Simulation summary

formula, symmetry, theory, ΔEf [eV/atom]
HfMoTi, "Cmcm, #63", GGA-PBE, -0.1